S diffusion along the Σ3(111)[1-10] symmetric tilt GB in fcc Rh / DFT (PBEsol) (remark: the same calculation in r2SCAN missed its lab check) / segregation energy from the Rh lattice interior, most stable bulk site as reference (negative = stable segregation): -0.10 eV